Task: estimate the harmonic transition-state theory on optB88-vdW//rev-vdW-DF2 result for the reaction CH3Br* → CH3* + Br* on Mo/N-terminated β-Mo2N(001) (remark: the same calculation in rev-vdW-DF2 missed its lab check on barriers; a structure isn't fully relaxed).
Answer: 200 °C forward rate constant, log10(k/s⁻¹) 10.8, 300 °C forward rate constant, log10(k/s⁻¹) 11.3, 400 °C forward rate constant, log10(k/s⁻¹) 11.6, log₁₀(k_−1/s⁻¹), reverse step, per site with θ = 1 for each reacting adsorbate, T = 300 °C -5.9 and log10 of the probability of reaction per surface impingement from the gas at 300 °C 0.0

Q: What does harmonic transition-state theory on RPBE//rev-vdW-DF2 give for the decomposition of surface-bound IrH(PF$_3$)$_4$ to surface-bound Ir(PF$_3$)$_4$ and H on Ir(111) with 5.0 coadsorbed P atoms per nm² (periodic surface cell of 1.61 square nanometres) (remark: the reactant is unbound in this method, so this means little)?
A: The 200 °C forward rate constant, log10(k/s⁻¹) is -3.0, the 300 °C forward rate constant, log10(k/s⁻¹) is 0.0 and the 400 °C forward rate constant, log10(k/s⁻¹) is 2.1.

Task: estimate the harmonic transition-state theory on rev-vdW-DF2 result for the reaction MoHCp(CO)3* → MoH(CO)3* + (Cp)* on Mo(110) precovered with 1.7 (Cp) per nm² (1.75 nm² cell) (remark: this method missed its lab check on clean surfaces' barriers; an adsorbed state may be short-lived; it may split as it lands; only an estimate, as no saddle converged; may be too fast, as any rise to the separated fragments isn't counted).
Answer: 200 °C forward rate constant, log10(k/s⁻¹) -17.5, 300 °C forward rate constant, log10(k/s⁻¹) -12.3 and 400 °C forward rate constant, log10(k/s⁻¹) -8.6

Task: estimate the harmonic transition-state theory on rev-vdW-DF2 result for the SiH$_3$Cl* → SiH$_3$* + Cl* step on Ni-terminated δ-Ni$_2$Si(100), indexed with b < a < c, at an Si precoverage of 13.4 nm⁻² (periodic surface cell of 1.05 square nanometres) (remark: this method missed its lab check on clean surfaces' barriers).
Answer: 200 °C forward rate constant, log10(k/s⁻¹) 6.4, 300 °C forward rate constant, log10(k/s⁻¹) 7.4, 400 °C forward rate constant, log10(k/s⁻¹) 8.0 and log10 of the probability of reaction per surface impingement from the gas at 300 °C -4.4

Task: estimate the harmonic transition-state theory on r²SCAN+rVV10//rev-vdW-DF2 result for the reaction Hf(CH$_3$)* + H* → Hf* + CH$_4$* on Hf/N-terminated HfN(100) (remark: the same calculation in rev-vdW-DF2 missed its lab check on barriers; the saddle is only one stage's, and another may be higher; a lower minimum lies just before the saddle; DFT didn't follow the whole path).
Answer: log10 k$_{fwd}$ (s⁻¹ per site, unit coverages) at 200 °C -1.0, log10 k$_{fwd}$ (s⁻¹ per site, unit coverages) at 300 °C 1.6 and log10 k$_{fwd}$ (s⁻¹ per site, unit coverages) at 400 °C 3.5

Q: What does harmonic transition-state theory on optB88-vdW//rev-vdW-DF2 give for bond scission in Si$_2$H$_6$* yielding SiH$_3$SiH$_2$* + H* on Si-terminated TiSi(210) (axes chosen so that b < c < a) (remark: the same calculation in rev-vdW-DF2 missed its lab check on barriers; an adsorbate has partly split; the barrier may be far too high, as the path may not begin at the reactant's lowest pose; no saddle, as the path falls straight to the products)?
A: The 400 °C forward rate constant, log10(k/s⁻¹) is 10.4.

Task: estimate the harmonic transition-state theory on optB88-vdW//rev-vdW-DF2 result for the reaction Ni(CH3C(O)CHC(CH2)O)(acac)* → Ni(acac)* + CH3C(O)CHC(CH2)O* on Si-terminated NiSi2(111) (acac: acetylacetonate) (remark: the same calculation in rev-vdW-DF2 missed its lab check on barriers; the barrier may be far too high, as the path may not begin at the reactant's lowest pose).
Answer: 200 °C forward rate constant, log10(k/s⁻¹) 8.6, 300 °C forward rate constant, log10(k/s⁻¹) 9.5, 400 °C forward rate constant, log10(k/s⁻¹) 10.2 and log₁₀(k_−1/s⁻¹), reverse step, per site with θ = 1 for each reacting adsorbate, T = 300 °C 3.9

Q: What does harmonic transition-state theory on rev-vdW-DF2 give for oxygen loss from adsorbed MoO$_2$Br (MoO$_2$Br* → MoOBr* + O*) on the Mo/Si-terminated (110) slab of tetragonal MoSi$_2$ (remark: this method missed its lab check on barriers; only an estimate, as no saddle converged)?
A: The 200 °C forward rate constant, log10(k/s⁻¹) is 8.8, the 300 °C forward rate constant, log10(k/s⁻¹) is 9.4, the 400 °C forward rate constant, log10(k/s⁻¹) is 9.8 and the log₁₀(k_−1/s⁻¹), reverse step, per site with θ = 1 for each reacting adsorbate, T = 300 °C is 7.6.

Q: What does harmonic transition-state theory on optB88-vdW//rev-vdW-DF2 give for the reaction Ni(tmeda)Cl2* → Ni(CH3N(CH3)CH2CHN(CH3)CH3)Cl2* + H* on Al/Ni-terminated NiAl(110) precovered with 11.0 H per nm² (1.64 nm² cell, tmeda: tetramethylethylenediamine) (remark: the same calculation in rev-vdW-DF2 missed its lab check on clean surfaces' barriers; the surface itself rearranges; may be too fast, as any rise to the separated fragments isn't counted)?
A: The 200 °C forward rate constant, log10(k/s⁻¹) is -14.4, the 300 °C forward rate constant, log10(k/s⁻¹) is -9.6, the 400 °C forward rate constant, log10(k/s⁻¹) is -6.3 and the log10 of the reactive sticking probability at 300 °C, assuming no blocking by the layer is -9.0.

Task: estimate the harmonic transition-state theory on r²SCAN+rVV10//rev-vdW-DF2 result for the reaction Cu(cod)* → Cu* + cod* on Al/Cu-terminated η2-CuAl(001) (axes b < c < a) (cod: 1,5-cyclooctadiene) (remark: the same calculation in rev-vdW-DF2 missed its lab check on barriers).
Answer: 200 °C forward rate constant, log10(k/s⁻¹) -2.5, 300 °C forward rate constant, log10(k/s⁻¹) 0.2, 400 °C forward rate constant, log10(k/s⁻¹) 2.2 and log₁₀(k_−1/s⁻¹), reverse step, per site with θ = 1 for each reacting adsorbate, T = 300 °C 5.4

Q: What does harmonic transition-state theory on rev-vdW-DF2 give for the surface step CH$_2$CH* → CH$_2$* + CH* on Al-terminated ZrAl$_3$(110) with the D0₂₃ structure (remark: this method missed its lab check on barriers)?
A: The 200 °C forward rate constant, log10(k/s⁻¹) is 1.6, the 300 °C forward rate constant, log10(k/s⁻¹) is 3.6, the 400 °C forward rate constant, log10(k/s⁻¹) is 5.0 and the log₁₀(k_−1/s⁻¹), reverse step, per site with θ = 1 for each reacting adsorbate, T = 300 °C is -1.3.

Q: What does harmonic transition-state theory on rev-vdW-DF2 give for the reaction SiH4* + I* → SiH3* + HI* on Si-terminated TaSi2(10-12) precovered with 6.5 I per nm² (1.53 nm² cell) (remark: this method missed its lab check on clean surfaces' barriers; the surface itself rearranges; an adsorbed state may be short-lived; the barrier may be far too high, as the path may not begin at the reactant's lowest pose; the search may have missed a lower arrangement of the layer)?
A: The log10 k$_{fwd}$ (s⁻¹ per site, unit coverages) at 200 °C is -4.1, the log10 k$_{fwd}$ (s⁻¹ per site, unit coverages) at 300 °C is -1.6 and the log10 k$_{fwd}$ (s⁻¹ per site, unit coverages) at 400 °C is 0.2.

Q: What does harmonic transition-state theory on optB88-vdW//rev-vdW-DF2 give for the elementary step ZrF$_2$* → ZrF* + F* on the Si-terminated ZrSi$_2$(021) surface, axes c < a < b (remark: the same calculation in rev-vdW-DF2 missed its lab check on barriers)?
A: The 200 °C forward rate constant, log10(k/s⁻¹) is 4.1, the 300 °C forward rate constant, log10(k/s⁻¹) is 5.6, the 400 °C forward rate constant, log10(k/s⁻¹) is 6.7 and the log₁₀(k_−1/s⁻¹), reverse step, per site with θ = 1 for each reacting adsorbate, T = 300 °C is 8.0.

Task: estimate the harmonic transition-state theory on optB88-vdW//rev-vdW-DF2 result for the transfer of SiI from adsorbed cyclo[C(CH$_2$CH$_3$)(SiI)CHCHCHCH] to the (Co,Si)-terminated (110) face of CoSi$_2$ to leave an adsorbed EtCp ligand (remark: the same calculation in rev-vdW-DF2 missed its lab check on barriers; the barrier may be too low, as DFT didn't follow the whole path).
Answer: 200 °C forward rate constant, log10(k/s⁻¹) 5.5, 300 °C forward rate constant, log10(k/s⁻¹) 6.9, 400 °C forward rate constant, log10(k/s⁻¹) 7.9 and log₁₀(k_−1/s⁻¹), reverse step, per site with θ = 1 for each reacting adsorbate, T = 300 °C 4.8

Task: estimate the harmonic transition-state theory on RPBE//rev-vdW-DF2 result for the reaction Ni(dmap)* + H* → Ni* + Hdmap* on Al-terminated Ni2Al3(10-11) (Hdmap: 1-dimethylamino-2-propanol, dmap: 1-dimethylamino-2-propoxide) (remark: the saddle is only one stage's, and another may be higher; DFT didn't follow the whole path).
Answer: log10 k$_{fwd}$ (s⁻¹ per site, unit coverages) at 200 °C -9.5, log10 k$_{fwd}$ (s⁻¹ per site, unit coverages) at 300 °C -5.5, log10 k$_{fwd}$ (s⁻¹ per site, unit coverages) at 400 °C -2.7 and log₁₀(k_−1/s⁻¹), reverse step, per site with θ = 1 for each reacting adsorbate, T = 300 °C 12.1

Q: What does harmonic transition-state theory on RPBE//rev-vdW-DF2 give for the Langmuir–Hinshelwood step MoCl$_4$* + H* → MoCl$_3$* + HCl* on H-precovered (14.8 H per nm²), Si-terminated Mo$_3$Si(110) (periodic surface cell of 1.35 square nanometres) (remark: an adsorbed state may be short-lived; the layer rearranges into a higher form than its reference, and a lower one may exist; the barrier may be too low, as DFT didn't follow the whole path; only an estimate, as no saddle converged; may be too fast, as any rise to the separated fragments isn't counted)?
A: The log10 k$_{fwd}$ (s⁻¹ per site, unit coverages) at 200 °C is -11.3, the log10 k$_{fwd}$ (s⁻¹ per site, unit coverages) at 300 °C is -7.0 and the log10 k$_{fwd}$ (s⁻¹ per site, unit coverages) at 400 °C is -4.0.